Formula  Space group  System  Theory  Result
AlV₂  P4₂/mnm, tetragonal  -3.6% biaxial strain in the (001) plane  DFT-PBE  lattice strain Δd/d_0 of the (001) planes 3.017 %
Al₅BP₆  P3m1, trigonal  -  DFT-PBEsol  formation enthalpy -0.4 eV atom⁻¹